CaNi4Ga8 [C2/m, monoclinic], zinc substituting for nickel (Zn_{Ni}), sublattice concentration 1/8 by r²SCAN → ΔE_sub 1.02 eV
BaBi2O4 [R-3m, rhombohedral] by SevenNet-0+D3(BJ) (machine-learned potential) → G_Hill 5.70 GPa, aggregate Young's modulus Y (VRH) 16.43 GPa, elastic stiffness coefficient c11 94.82 GPa, elastic stiffness coefficient c12 79.90 GPa, elastic stiffness coefficient c13 17.66 GPa, elastic stiffness coefficient c33 52.63 GPa
NaCl-type gallium(II) telluride, iron substituting for gallium (Fe_{Ga}), sublattice concentration 1/27 by HSE06 (remark: doubtful) → ΔE_sub 0.69 eV
Cd6HgS5Se2 [R3m], neutral S vacancy (site 2 of 5), 42-atom cell, from the pure elements by PBEsol → formation energy E_f 2.79 eV
KFeAgF6 [C2], (100) surface, 11.8 Å film by HSE06 → surface energy 0.31 J/m^2
Ni2CuAl5 (11-20) [R3m, rhombohedral], d_slab = 6.9 Å by HSE06 (remark: doubtful: it includes the strain energy of another functional's geometry) → surface energy 1.34 J/m^2
MgLa2Y (100) [I-4m2, tetragonal], d_slab = 7.4 Å by HISS (remark: doubtful: it includes the strain energy of another functional's geometry) → surface energy 0.78 J/m^2
Ca2MgAu [P4/mmm, tetragonal] by PET-OMAD-S (machine-learned potential) → lowest zone-center optical phonon frequency (negative if imaginary) 86.17 1/cm